Compound	Space group	System	Method	Result
SrTaNb2O6	Amm2	-1% (100) biaxial strain	LDA	largest O–ligand distance in the first coordination shell 2.155 angstrom; perpendicular strain ε⊥ along the (100) normal 0.887 %
Pb2ZrSnO6	Amm2	-3% (100) biaxial strain	r2SCAN	largest O–ligand distance in the first coordination shell 2.132 angstrom; perpendicular strain ε⊥ along the (100) normal 1.979 %
Zn2As2O7	C2/m	[010] axis strained uniaxially by +1%	r2SCAN	largest O–ligand distance in the first coordination shell 1.716 angstrom; average Poisson strain -0.355 %
CdZnMn4O8	F222	-1.5% (001) biaxial strain	PBEsol	largest O–ligand distance in the first coordination shell 2.211 angstrom; perpendicular strain ε⊥ along the (001) normal 2.266 %